According to r2SCAN+rVV10, fluorite-type SrCl2 (Fm-3m) has a net magnetic moment of 0.00 μB per atom.